First-principles data

We ran PBEsol on Lu2InSe (R-3m, rhombohedral) (remark: without LO-TO splitting) and found that its maximum zone-center phonon frequency (no LO-TO splitting) is 204 1/cm.

We ran HSE06 on Mg2PtSn (P6_3/mmc, hexagonal) (remark: without LO-TO splitting) and found that its maximum zone-center phonon frequency (no LO-TO splitting) is 305 1/cm.

When Sr2Ni2GaGe (P4mm, tetragonal) is calculated with HSE06 (remark: without LO-TO splitting), the maximum zone-center phonon frequency (no LO-TO splitting) is 226 1/cm.

We ran r²SCAN on Mg2CdZn2Se5 (R3m, rhombohedral) (same cell size and shape as Mg2CdZn2S5) (remark: without LO-TO splitting) and found that its maximum zone-center phonon frequency (no LO-TO splitting) is 391 1/cm.

We ran r²SCAN on MgSc3Co2 (P4/mmm, tetragonal) (remark: without LO-TO splitting) and found that its maximum zone-center phonon frequency (no LO-TO splitting) is 289 1/cm.

We ran r²SCAN on Co3AgC (Pm-3m, cubic) (remark: doubtful; without LO-TO splitting) and found that its maximum zone-center phonon frequency (no LO-TO splitting) is 620 1/cm.

We ran PET-OMat-S (machine-learned potential) on YVN2 (P6_3/mmc, hexagonal) (same cell size and shape as YNbN2) (remark: without LO-TO splitting) and found that its maximum zone-center phonon frequency (no LO-TO splitting) is 552 1/cm.

When BaSeBr (Immm, orthorhombic) (-1.5% uniaxial strain parallel to [010]) is calculated with r²SCAN (remark: without LO-TO splitting), the maximum zone-center phonon frequency (no LO-TO splitting) is 273 1/cm.